crystal  system  functional  remark  Bader charge on the attacked Si atom [e]  Bader charge of the leaving silicon [e]  QTAIM charge of the molecule's S atom [e]  Bader charge of the transferred hydrogen [e]
amorphous hydrogenated silicon with 10 at.% hydrogen content (simulated as H<sub>12</sub>Si<sub>108</sub>)  reaction Si-Si + H2S → Si-SH + H-Si of one molecule with one Si-Si bond, at one 2.45 Å bond picked for a low product, with the attacked Si bonded to 1 H and 3 Si, and the leaving Si to 4 Si at angles of 109°, 119° and 122° to the bond, with the molecule beside it, before it reacts  r²SCAN+rVV10  a learned potential made the glass  0.45  0.04  0.05  -0.04